Computed values

formula & symmetry & functional & result \\
\hline
potassium metagermanate & Cmc2$_{1}$, #36 & r2SCAN & Ge quadrupolar coupling constant C$_{Q}$ (absolute value) 56.8 MHz; highest zero-field quadrupole resonance frequency of the Ge nuclei 9.14 MHz \\
C$_{10}$H$_{10}$Cl$_{6}$OZr & P$\bar{1}$, #2 & r²SCAN+rVV10 & O quadrupolar coupling constant C$_{Q}$ (absolute value) 8.22 MHz; highest zero-field quadrupole resonance frequency of the O nuclei 2.32 MHz \\
InSb3F18 & P-3c1 & r²SCAN+rVV10 & Sb quadrupolar coupling constant C$_{Q}$ (absolute value) 134 MHz; highest zero-field quadrupole resonance frequency of the Sb nuclei 36.8 MHz \\
strontium scandium gallium oxide (Sr$_{2}$ScGaO$_{5}$) & Cmc2$_{1}$, #36 & r2SCAN & Ga quadrupolar coupling constant C$_{Q}$ (absolute value) 27.3 MHz; highest zero-field quadrupole resonance frequency of the Ga nuclei 14.4 MHz \\
Ni2MnGeO6 & R3 & r²SCAN+U & Ge quadrupolar coupling constant C$_{Q}$ (absolute value) 10.2 MHz; highest zero-field quadrupole resonance frequency of the Ge nuclei 1.71 MHz \\
intermetallic Nb$_{2}$Mn$_{3}$Pt & P6$_{3}$/mmc, #194 & r2SCAN & Mn quadrupolar coupling constant C$_{Q}$ (absolute value) 17.6 MHz; highest zero-field quadrupole resonance frequency of the Mn nuclei 5.25 MHz \\
marcasite-type ruthenium diarsenide & - & r2SCAN & As quadrupolar coupling constant C$_{Q}$ (absolute value) 138 MHz; highest zero-field quadrupole resonance frequency of the As nuclei 72.3 MHz \\
LaScGa6 & P4/mmm & r2SCAN & Sc quadrupolar coupling constant C$_{Q}$ (absolute value) 9.05 MHz; highest zero-field quadrupole resonance frequency of the Sc nuclei 1.94 MHz \\